| formula | symmetry | system | theory | remark | result |
|---|---|---|---|---|---|
| natively oxidised tungsten (modelled by amorphous WO3 with 4.1 OH per square nanometre) against amorphous SiO2 with 4.1 OH per square nanometre | - | initial uptake of bis(cyclopentadienyl)dihydridomolybdenum with no inhibitor, under 10 Pa of precursor | transition-state theory on rev-vdW-DF2//r²SCAN+rVV10 (no better than guessing on published processes) | this method missed its lab check on sticking probabilities; first steps on ideal surfaces, not a film's selectivity; one patch of a glass that a learned potential made; the limits are for a further step that takes 1 s or no time; the slab has a lower form; this approach missed its lab check on selectivity; uptake on SiO2 may be too high | lower limit of the base-10 logarithm of the rate of uptake on oxidised W relative to that on SiO2 at 150 °C -2.1; lower limit of the base-10 logarithm of the rate of uptake on oxidised W relative to that on SiO2 at 250 °C -0.8; log10 of the oxidized-W/SiO2 uptake rate ratio, upper limit, at 150 °C 0.9; log10 of the oxidized-W/SiO2 uptake rate ratio, upper limit, at 250 °C 1.6 |
| monoclinic ZrO2 | P21/c | Cl on O's site next to a vacancy of O, in its lowest form at each charge | DD-r²SCAN | not checked against measurements | lowest principal value of the defect elastic dipole, q = +1, Fermi energy at the valence-band maximum (expansion positive) 0.7 eV; median eigenvalue of P_ij for q = +1 and E_F = E_v (positive = lattice expansion) 15.3 eV; highest elastic dipole principal value for the defect with charge +1, Fermi level at the top of the valence band (expansion positive) 19.0 eV |
| HfO2 in the tetragonal P42/nmc structure with Pb replacing 9.38% of the cations, charge-balanced by vacancies on 4.69% of the O sites | - | stress-free, Hf29Pb3O61 SQS supercell, one configuration | r²SCAN+rVV10 | this method missed its lab check; the tetragonal cell is distorted, and is tetragonal only on average | energy referenced to the polar Pca21 structure -10.7 meV per formula unit |
| the gas-phase dissociation YCl3(OH2)⁺ → YCl2(OH2) + Cl⁺ | - | - | ωB97M-V//ωB97X-D3(BJ) | not checked against measurements | D(0 K) 8.60 eV |
| clean RuAl(110) surface with an adsorbed Ir_3 cluster | - | lowest-lying isomer found, unreacted with the support | r²SCAN+rVV10 | this method missed its lab check; the program warned about an electronic state; the slab's magnetism may be an artefact | energy released per atom when isolated adatoms aggregate into the cluster (positive if exothermic) 0.48 eV; single-atom removal energy, referenced to an isolated adatom on the surface 0.59 eV; energy per metal atom referenced to the bulk phase of the metal 1.04 eV; E_b/n relative to isolated gas-phase atoms (positive = bound) 6.54 eV |
| a-InGaZnO4 with a surface OH coverage of 6.9 per nm² | - | bis(ethylcyclopentadienyl)ruthenium adsorbed on a full inhibitor layer of (dimethylamino)trimethylsilane (bound by SiMe3(NMe2) + H* → SiC3H9* + C2H7N; 3.4 per nm²), less one molecule per cell,, 1.16 nm² periodic slab, gas held at 10 Pa | transition-state theory on HSE06-D3(BJ)//r²SCAN+rVV10 | not checked against measurements; one patch of a glass that a learned potential made; the slab has a lower form; with estimated vibrations | log10 of the equilibrium fractional coverage of the molecular (non-dissociated) precursor state at 250 °C, ignoring its reactions -7.5 |
| β-Si3N4(0001) with 6.0 NH2 and 6.0 NH per nm² | - | band of the antisymmetric N-H stretch of weakly hydrogen-bonded NH2 bonded to Si (5 modes per cell) at the reacting site before the step N-H* + Hf(NEtMe)4 → N-Hf(NEtMe)3* + HNEtMe, 1.5 nm² cell | r²SCAN+rVV10 | such values missed their lab check in r2SCAN+rVV10 | intensity-weighted mean harmonic frequency 3600 1/cm; harmonic band position after H → D exchange 2654 1/cm |
| tetragonal YRu2Si2 | I4/mmm | - | r²SCAN + Boltzmann transport | this method missed its lab check | electrical resistivity due to phonon scattering at 373 K, current along a 24.2 μΩ·cm; ρ_ph along the c axis at 373 K 14.5 μΩ·cm; average electrical resistivity over crystal directions at 373 K, phonon scattering only 19.8 μΩ·cm |
| aqueous conversion of [Zn(HPO4)(H2O)5] (octahedral, singlet, ligand bound by 1 phosphoryl O, protonated at phosphoryl O) to [Zn(HPO4)(H2O)3] (tetrahedral, singlet, ligand bound by 1 phosphoryl O, protonated at phosphoryl O) | - | balanced by liquid water; ligand, in any protonation state: phosphate | LC-ωPBE-D3(BJ)/SMD//B3LYP-D4 with no outer waters | not checked against measurements | standard Gibbs free energy change at 25 °C 10.0 kJ/mol |
| an N dangling bond (backed by two Si) near the interface of Si3N4 on the polar faces of Al0.25Ga0.75N | - | 2.7 Å into the amorphous Si3N4 from interface 1, the metal face, (0001), of Al0.25Ga0.75N against Si3N4, total charge 0, reaction: N• + H2 → N-H + H | HSE06 hybrid DFT | one path at one site in one model; the dangling bond's spin starts on another atom; the released atom ends up bonded, not free; more than one step, with one saddle converged; not checked against measurements | forward reaction barrier 0.20 eV; E_TS − E_FS 1.89 eV |
| diamond cubic Si | Fd-3m | interstitial O, in its lowest form at each charge | r2SCAN meta-GGA | - | Ω_rel at q = 0 12.4 Å3; dE_f/dε for biaxial strain in the (001) plane, tension positive, q = 0 -95 meV/%; minimum ∂E_form/∂ε over orientations, uniaxial tension along [110] with lateral relaxation, charge state 0 -99 meV/%; maximum ∂E_form/∂ε over orientations, uniaxial tension along [110] with lateral relaxation, charge state 0 10 meV/% |
| a-Al2O3 with a surface OH coverage of 7.2 per nm² | - | reaction O-H* + MoOF4 → O-MoOF3* + HF at a full inhibitor layer of bis(dimethylamino)dimethylsilane (bound by SiMe2(NMe2)2 + H* → SiC4H12N* + C2H7N; 1.8 per nm²), lateral cell area: 1.11 nm² | HSE06-D3(BJ)//r²SCAN+rVV10 | not checked against measurements; a higher saddle may lie on the way; one patch of a glass that a learned potential made; the slab has a lower form | apparent barrier (transition state vs. separated reactants) -0.84 eV; activation energy from the adsorbed state 0.54 eV; ΔE_TS, inhibited minus uninhibited surface, each at its best site 0.48 eV |
| α-quartz SiO2 | P3221 | As on Si's site next to B on Si's site, charge +1, spin 1/2, about C1 symmetry, nucleus: As with 4 O at 1.66 to 1.68 Å, part of the defect, 3.92 Å from the atom with the most spin | r²SCAN on HSE06 geometries | HSE06, which gave the structure, may spread the hole too far; the isotropic part lacks core polarization; in a test radical the isotropic part was over 25% off the all-electron value | ⁷⁵As isotropic hfcc -9.74 MHz; b(⁷⁵As) (anisotropic hf term, A∥ = a + 2b) -0.08 MHz |
| wurtzite aluminum nitride | - | V_Al, charge state -3 | PBEsol (partly with r²SCAN force constants) + T-matrix | not checked against measurements; the defect's scattering is probably a little low; a weak resonance can come from the cell's size; a lower structure may have been missed; this charge state may not be the stable one; rough, as a distortion around the defect is nearly unstable | resonance frequency for phonon scattering 2.7 THz |
| gaseous HNSi | - | name: iminosilylene | ωB97M-V//ωB97X-D3(BJ) | - | N(2p) character of the hole left by vertical ionisation 77 %; Si(3p) character of the hole left by vertical ionisation 21 %; RMS radius of the vertically ionized orbital 1.2 Å |
| the reaction TiHCpCl2* → TiCpCl2* + H* on Al-terminated Al3Ti(110) | - | - | harmonic transition-state theory on rev-vdW-DF2 | this method missed its lab check on barriers | log10 k_fwd (s⁻¹) at 200 °C 7.9; log10 k_fwd (s⁻¹) at 300 °C 8.8; log10 k_fwd (s⁻¹) at 400 °C 9.5; lg(k_rev/s⁻¹) at 300 °C, site-normalised, unit coverages 9.9 |
| 4H-SiC | P63mc | Mg on Si's site next to a vacancy of C, 4H polytype, charge -1, spin 1/2, on the hexagonal site of C and the quasi-cubic site of Si, about Cs symmetry, nucleus: Si with 4 C at 1.88 to 1.89 Å, 3.01 Å from the atom with the most spin | DD-PBE0 on HSE06 geometries | - | integrated spin magnetization in the atom's Voronoi volume 0.022 electrons |
| TiO2 with a rutile-type crystal structure | - | (111) film, -2% biaxial strain, space group C2/m, ideal rutile axes with a ≤ b | PBEsol on r²SCAN+rVV10 geometries | this method missed its lab check | ε_∞,aa 7.52; ε_∞ along b 7.52; clamped-ion dielectric constant in the c direction 8.72 |
| bare Cu(111) | - | reaction CoCp2 → C10H9Co* + H* (by C-H scission; CoCp2 = bis(cyclopentadienyl)cobalt), 0.88 nm² cell, gas at 10 Pa | transition-state theory on optB88-vdW//r²SCAN+rVV10 | r2SCAN+rVV10 missed its lab check on sticking probabilities | Arrhenius activation energy for reaction from the adsorbed state (250 °C) 1.00 eV; base-10 logarithm of the unimolecular rate constant from the adsorbed state in s⁻¹ at 250 °C 2.2; log10 of the back-reaction rate constant in s⁻¹ at 250 °C 5.5; base-10 logarithm of the reactive sticking coefficient, 250 °C -5.0 |
| surface Si vacancy on Ir/Si-terminated IrSi(010) (MnP structure) | - | ideal, unreconstructed surface | RPBE + transition-state theory with r²SCAN vibrations | the same calculation in r2SCAN missed its lab check on pure metals' adatoms; the perfect crystal would probably distort at 0 K; a lower path may exist; this ideal face wouldn't be stable in equilibrium; the crystal distorts easily, so it may depend on the cell; may not be converged with the cell's size | log10 surface mass diffusivity δD [cm³/s], stoichiometric crystal, across [100], 100 °C -30.9; log10 surface mass diffusivity δD [cm³/s], stoichiometric crystal, across [100], 300 °C -23.2; log10 surface mass diffusivity δD [cm³/s], stoichiometric crystal, across [100], 400 °C -21.1 |
| a free-standing (01-11) film of 6 cation layers cut from hexagonal (P-3m1) La2O3 | - | indexed on a 3.9 × 3.9 × 6.1 Å cell, 2×1 cell, with 5 H2O taken up on each face per 55 Å² cell | r²SCAN+rVV10 | this method missed its lab check | γ_surf (mean of both faces, relative to the crystal and free H2O at 0 K) -0.8 J/m^2; ΔE per adsorbed H2O with respect to the clean film (negative when adsorption is favored) -1.182 eV |
| gaseous ReBr | - | name: rhenium monobromide | r²SCAN-D4//ωB97X-D3(BJ) | a ground state's spin is unsure | quintet electronic energy relative to the septet 0.41 eV |
| one Sr atom on free-standing pristine monolayer h-BN | - | - | HSE06+rVV10 on r²SCAN+rVV10 geometries | the same calculation in r2SCAN+rVV10 missed its lab check | binding energy at the most stable site, relative to the free atom (positive = bound) 0.24 eV; saddle-point energy for passing through, measured from the free-atom limit 9.50 eV |
| pristine NiAl(110) | - | F atom (bonded to Al of the surface) of reacted SF4 (split into S (on Al and Ni), 2 × F (on Al and Ni) and 2 × F (on Al)), adsorbate coverage of 1.08 per nm² | r²SCAN on r²SCAN+rVV10 geometries | other products may be lower | F Bader charge (ground state) -0.84 e; Bader charge on F in the core-hole state, including the charge of the hole -0.09 e; extra electrons in the adsorbate's Bader volumes with the core hole relative to the ground state (overestimate of charge transfer) 0.33 |
| Cl substituting for Sc at the coincidence interface of Al3Sc(111) with Ta-terminated WC-type TaN(0001) | - | one solute atom per 0.87 nm², matched at 1:4 surface cells, rotated by 0°, TaN strained by -1.6% and -1.6% | DFT (PBEsol) | the same calculation in r2SCAN missed its lab check; an idealized interface, with no sites tried inside the TaN; the conductor would break within itself first | Rice-Wang change in work of separation per solute atom, solute on the TaN fracture surface (negative if embrittling) -2.64 eV |
| gas-phase reaction [Ge(OtBu)2]2 → 2 Ge(OtBu)2 | - | - | a collision-limit estimate on ωB97M(2)//PBE0-D3(BJ) | not checked against measurements | maximum possible log10 k∞ at 200 °C, k∞ in s⁻¹ 9.9; maximum possible log10 k∞ at 300 °C, k∞ in s⁻¹ 11.8; maximum possible log10 k∞ at 400 °C, k∞ in s⁻¹ 13.1 |
| reaction CF3OCHF2(g) + e⁻ → CHF2OCF2⁺(g) + F(g) + 2e⁻ | - | parent molecule: difluoromethyl trifluoromethyl ether | PBE0-D3(BJ)//ωB97X-D3(BJ) | - | thermochemical threshold at 0 K 13.12 eV |
| rhombohedral barium titanate | R3m | Cl interstitial | r2SCAN meta-GGA | the guest may have taken a host atom's site; this charge state isn't settled | net atomic charge of Cl from Bader analysis, defect charge state +1 -0.71 e; net atomic charge of Cl from Bader analysis, defect charge state -1 -0.70 e |
| sinoite (disilicon dinitride oxide) | - | Re incorporated on the Si sublattice | DD-RSH-CAM | - | nearest-neighbor Re-O distance (charge state +3) 1.75 Å; distance of the Re atom from the lattice site, charge +3 0.04 Å; nearest-neighbor Re-O distance (charge state +2) 1.77 Å; distance of the Re atom from the lattice site, charge +2 0.08 Å; nearest-neighbor Re-O distance (charge state +1) 1.79 Å; distance of the Re atom from the lattice site, charge +1 0.17 Å |
| electron-attachment-induced CO loss from gas-phase Fe(CO)5 giving Fe(CO)4⁻ | - | - | B2GP-PLYP-D3(BJ)//ωB97X-D3(BJ) | not checked against measurements; the double hybrid and the other functionals disagree; spin-contaminated | thermochemical threshold at 0 K 1.29 eV |
| loss of one H⁺ and 2 H2O from [Sr(NH3)(H2O)8]²⁺ to give [Sr(NH3)(OH)(H2O)5]⁺ in aqueous solution | - | - | ωB97M-V/SMD//B3LYP-D4 with 12 explicit outer waters | this method missed its lab check; the method's mean absolute error on like measurements is 1.6 log units | acidity constant pK_a at 25 °C 13.1; standard reaction Gibbs energy at 25 °C 75.0 kJ/mol |
| Ga2O3 in the amorphous state | - | O atom (bonded to 3 Ga; 3.24 Å from the defect) at an O vacancy (charge 0; the missing O was bonded to 3 Ga; nearest metals Ga at 1.5 Å, Ga at 1.7 Å, Ga at 2.2 Å, Ga at 3.3 Å and Ga at 3.5 Å) | r2SCAN meta-GGA | not checked against measurements; a learned potential made the glass; with the core hole its sign may differ | initial-state O 1s core-level binding energy shift relative to the O average in the defect-free film 0.38 eV; O 1s binding energy shift in the initial-state approximation, relative to the same atom without the defect -0.04 eV |